Calculated properties

Crystal; Space group; Functional; Result
La6Ir2AsSe3; C2/m; r2SCAN+rVV10; "ε2 at 3 eV excluding the intraband (Drude) term 12; ε2 at 5 eV excluding the intraband (Drude) term 8.9"
Ag2Mg2F7; Fd-3m; r2SCAN; "ε2 at 0.5 eV excluding the intraband (Drude) term 4.4; ε2 at 0.75 eV excluding the intraband (Drude) term 1.3; ε2 at 1 eV excluding the intraband (Drude) term 0.26; ε2 at 1.25 eV excluding the intraband (Drude) term 0.00; ε2 at 1.5 eV excluding the intraband (Drude) term 0.12; ε2 at 2 eV excluding the intraband (Drude) term 0.16"
SrY3Fe intermetallic; Pm-3m; r2SCAN; "ε2 at 3 eV excluding the intraband (Drude) term 9.4; ε2 at 5 eV excluding the intraband (Drude) term 3.8"
CrN (chromium nitride); I41md; r2SCAN; "ε2 at 3 eV excluding the intraband (Drude) term 15; ε2 at 5 eV excluding the intraband (Drude) term 11"
Co8In intermetallic; I4/mmm; r2SCAN; "ε2 at 3 eV excluding the intraband (Drude) term 13; ε2 at 5 eV excluding the intraband (Drude) term 4.9"
Y8CP3Se4; R-3m; r2SCAN; "ε2 at 3 eV excluding the intraband (Drude) term 5.4; ε2 at 5 eV excluding the intraband (Drude) term 7.6"
BaZnGa; Cmce; r2SCAN; "ε2 at 0.5 eV excluding the intraband (Drude) term 42; ε2 at 0.75 eV excluding the intraband (Drude) term 31; ε2 at 1 eV excluding the intraband (Drude) term 28; ε2 at 1.25 eV excluding the intraband (Drude) term 24; ε2 at 1.5 eV excluding the intraband (Drude) term 19; ε2 at 2 eV excluding the intraband (Drude) term 8.4"
YSeS; P21/c; r2SCAN; "ε2 at 0.5 eV excluding the intraband (Drude) term 0.00; ε2 at 0.75 eV excluding the intraband (Drude) term 0.00; ε2 at 1 eV excluding the intraband (Drude) term 0.03; ε2 at 1.25 eV excluding the intraband (Drude) term 10; ε2 at 1.5 eV excluding the intraband (Drude) term 21; ε2 at 2 eV excluding the intraband (Drude) term 18"
YAlC (yttrium aluminum carbide); Cmcm; r2SCAN+rVV10; "ε2 at 0.5 eV excluding the intraband (Drude) term 22; ε2 at 0.75 eV excluding the intraband (Drude) term 16; ε2 at 1 eV excluding the intraband (Drude) term 12; ε2 at 1.25 eV excluding the intraband (Drude) term 13; ε2 at 1.5 eV excluding the intraband (Drude) term 12; ε2 at 2 eV excluding the intraband (Drude) term 12"
Rb4CePa3O12 (rubidium cerium protactinium oxide); Im-3m; r2SCAN; "ε2 at 3 eV excluding the intraband (Drude) term 1.4; ε2 at 5 eV excluding the intraband (Drude) term 3.7"
Sr2MgZn3Ga4; P-4m2; r2SCAN; "ε2 at 0.5 eV excluding the intraband (Drude) term 42; ε2 at 0.75 eV excluding the intraband (Drude) term 28; ε2 at 1 eV excluding the intraband (Drude) term 18; ε2 at 1.25 eV excluding the intraband (Drude) term 18; ε2 at 1.5 eV excluding the intraband (Drude) term 20; ε2 at 2 eV excluding the intraband (Drude) term 12"
CaAu2ZnGa2 intermetallic; P-3m1; r2SCAN; "ε2 at 3 eV excluding the intraband (Drude) term 12; ε2 at 5 eV excluding the intraband (Drude) term 4.6"
Sr2CaAu intermetallic; Cmcm; r2SCAN; "ε2 at 0.5 eV excluding the intraband (Drude) term 51; ε2 at 0.75 eV excluding the intraband (Drude) term 45; ε2 at 1 eV excluding the intraband (Drude) term 28; ε2 at 1.25 eV excluding the intraband (Drude) term 15; ε2 at 1.5 eV excluding the intraband (Drude) term 10; ε2 at 2 eV excluding the intraband (Drude) term 7.2"
Sc6NiPt5 intermetallic; Cmmm; r2SCAN; "ε2 at 3 eV excluding the intraband (Drude) term 4.2; ε2 at 5 eV excluding the intraband (Drude) term 18"
Pt2S3 (platinum sulfide); R-3m; r2SCAN+rVV10; "ε2 at 3 eV excluding the intraband (Drude) term 14; ε2 at 5 eV excluding the intraband (Drude) term 4.7"
HfNiPdZn; I-4m2; r2SCAN; "ε2 at 0.5 eV excluding the intraband (Drude) term 48; ε2 at 0.75 eV excluding the intraband (Drude) term 38; ε2 at 1 eV excluding the intraband (Drude) term 35; ε2 at 1.25 eV excluding the intraband (Drude) term 30; ε2 at 1.5 eV excluding the intraband (Drude) term 28; ε2 at 2 eV excluding the intraband (Drude) term 23"
Y6CuZn5; Immm; r2SCAN; "ε2 at 0.5 eV excluding the intraband (Drude) term 25; ε2 at 0.75 eV excluding the intraband (Drude) term 15; ε2 at 1 eV excluding the intraband (Drude) term 15; ε2 at 1.25 eV excluding the intraband (Drude) term 16; ε2 at 1.5 eV excluding the intraband (Drude) term 17; ε2 at 2 eV excluding the intraband (Drude) term 16"
Ni7Zn6Ge2; Fd-3m; r2SCAN; "ε2 at 3 eV excluding the intraband (Drude) term 7.7; ε2 at 5 eV excluding the intraband (Drude) term 9.0"
TaTe2 (tantalum telluride); C2/m; r2SCAN+rVV10; "ε2 at 0.5 eV excluding the intraband (Drude) term 7.3; ε2 at 0.75 eV excluding the intraband (Drude) term 11; ε2 at 1 eV excluding the intraband (Drude) term 14; ε2 at 1.25 eV excluding the intraband (Drude) term 14; ε2 at 1.5 eV excluding the intraband (Drude) term 15; ε2 at 2 eV excluding the intraband (Drude) term 9.9"
Cu2AuGaSe4 (copper gold gallium selenide); I-42m; r2SCAN; "ε2 at 0.5 eV excluding the intraband (Drude) term 34; ε2 at 0.75 eV excluding the intraband (Drude) term 24; ε2 at 1 eV excluding the intraband (Drude) term 11; ε2 at 1.25 eV excluding the intraband (Drude) term 5.4; ε2 at 1.5 eV excluding the intraband (Drude) term 2.3; ε2 at 2 eV excluding the intraband (Drude) term 0.66"
ZrRhZn4 intermetallic; F-43m; r2SCAN; "ε2 at 3 eV excluding the intraband (Drude) term 22; ε2 at 5 eV excluding the intraband (Drude) term 8.9"
NiPd3Si4 (nickel palladium silicide); P21/m; r2SCAN; "ε2 at 0.5 eV excluding the intraband (Drude) term 36; ε2 at 0.75 eV excluding the intraband (Drude) term 20; ε2 at 1 eV excluding the intraband (Drude) term 17; ε2 at 1.25 eV excluding the intraband (Drude) term 14; ε2 at 1.5 eV excluding the intraband (Drude) term 14; ε2 at 2 eV excluding the intraband (Drude) term 18"
PtCu5 intermetallic; C2/m; r2SCAN; "ε2 at 0.5 eV excluding the intraband (Drude) term 52; ε2 at 0.75 eV excluding the intraband (Drude) term 30; ε2 at 1 eV excluding the intraband (Drude) term 32; ε2 at 1.25 eV excluding the intraband (Drude) term 23; ε2 at 1.5 eV excluding the intraband (Drude) term 20; ε2 at 2 eV excluding the intraband (Drude) term 15"
α-NdIr2Si2; -; r2SCAN; "ε2 at 3 eV excluding the intraband (Drude) term 10; ε2 at 5 eV excluding the intraband (Drude) term 9.5"